r2SCAN predicts that ZrTi2Ga4 (I4/mmm) has a density ρ of 6.68 g/cm³, a decomposition energy (negative if stable) of -6 meV per atom, a crystal binding energy relative to isolated atoms of 4.36 eV per atom and an electronic density of states at the Fermi level N(E$_{F}$) of 0.62 per eV per atom. r2SCAN predicts that KPd4F12 (Im-3) has a density ρ of 4.60 g/cm³, a decomposition energy (negative if stable) of 49 meV per atom, a crystal binding energy relative to isolated atoms of 3.28 eV per atom and an electronic density of states at the Fermi level N(E$_{F}$) of 0.23 per eV per atom. r2SCAN predicts that C5 Ti4 W1 (No. 166) has a density ρ of 7.12 g/cm³, a decomposition energy (negative if stable) of 48 meV per atom, a crystal binding energy relative to isolated atoms of 7.27 eV per atom and an electronic density of states at the Fermi level N(E$_{F}$) of 0.20 per eV per atom. r2SCAN gives Al2 C2 O2 Sc1 Y1 (No. 166) a density ρ of 4.05 g/cm³, a decomposition energy (negative if stable) of 21 meV per atom and a crystal binding energy relative to isolated atoms of 6.42 eV per atom. r2SCAN predicts that Se1 Zn1 (No. 186) has a density ρ of 5.27 g/cm³, a decomposition energy (negative if stable) of -526 meV per atom and a crystal binding energy relative to isolated atoms of 2.85 eV per atom. Measurements on Se1 Zn1 (F-43m) find a density of 5.266 g/cm³ and a cohesive energy of 2.58 eV per atom (bulk 3D crystal). r2SCAN+rVV10 gives Ag3 Bi1 Te4 (No. 12) a density ρ of 7.96 g/cm³, a decomposition energy (negative if stable) of 42 meV per atom, a crystal binding energy relative to isolated atoms of 2.85 eV per atom and an electronic density of states at the Fermi level N(E$_{F}$) of 0.38 per eV per atom. r2SCAN+U predicts that Cu1 Ni1 O12 V4 (No. 2) has a density ρ of 4.31 g/cm³ and a decomposition energy (negative if stable) of 9 meV per atom. r2SCAN gives Cu1 Pd1 S2 (No. 12) a density ρ of 5.51 g/cm³, a decomposition energy (negative if stable) of 151 meV per atom, a crystal binding energy relative to isolated atoms of 3.70 eV per atom and an electronic density of states at the Fermi level N(E$_{F}$) of 0.30 per eV per atom. r2SCAN gives CsHoO2 (P63/mmc) a density ρ of 7.53 g/cm³ and a decomposition energy (negative if stable) of -28 meV per atom. r2SCAN gives O1 Sc3 Zr1 (No. 8) a density ρ of 4.19 g/cm³, a decomposition energy (negative if stable) of 34 meV per atom, a crystal binding energy relative to isolated atoms of 5.38 eV per atom and an electronic density of states at the Fermi level N(E$_{F}$) of 0.59 per eV per atom. r2SCAN predicts that tetragonal spinel ZnMn$_{2}$O$_{4}$ has a density ρ of 5.28 g/cm³, a decomposition energy (negative if stable) of -14 meV per atom and a crystal binding energy relative to isolated atoms of 4.75 eV per atom. When ZnMn2O4 (I41/amd) is measured, the density is 5.2 g/cm³ (hetaerolite). r2SCAN+rVV10 gives Cd1 Mg1 S1 Te1 (No. 160) a density ρ of 4.33 g/cm³, a decomposition energy (negative if stable) of 153 meV per atom and a crystal binding energy relative to isolated atoms of 3.14 eV per atom.